First-principles data

| compound | space group | method | result |
|---|---|---|---|
| rucklidgeite (Bi2PbTe4) | - | HSE06 | calculated direct gap Eg^dir 0.94 eV |
| half-Heusler NiSbSc | F-43m | r²SCAN | heat of formation -1.0 eV atom⁻¹ |
| trigonal DyK3O6Sb2 | P-3m1 | r²SCAN | mean atomic volume 19 Å³/atom |
| triclinic Cl2PdTe | P-1 | HSE06 | calculated band gap 1.5 eV |